r2SCAN+rVV10 predicts that Pt2BaLi2Cs [P4/nmm] has a magnetic moment per atom of 0.0 μ_B/atom. HSE06 hybrid DFT predicts that KAsS2 [R-3] has a calculated electronic band gap of 2.6 eV.